{"formula": "Pca2₁ ZrO2 with 18.8% Ho on cation sites, compensated by vacancies on 4.69% of O sites", "case": "relaxed lattice parameters and positions (zero stress), one Zr26Ho6O61 SQS, no configurational averaging", "xc": "r²SCAN+rVV10", "remark": "the polar phase is strongly distorted; a more distorted form of the stress-free polar phase is lower", "mean Bader charge of Ho [e]": 2.19, "mean Bader charge of Zr [e]": 2.68, "mean Bader charge of O [e]": -1.36}